Computed values

Formula; Space group; Case; Theory; Shear modulus (at small strain) [GPa]
NaCl; Fm-3m; in shear on (001) along [110], other stresses relaxed; r²SCAN; 14.5